Compound & Space group & Case & Method & Ionization potential [eV] \\
\hline
CsAlGeO4 & Pna21 & (100) surface & r2SCAN meta-GGA & 5.69 \\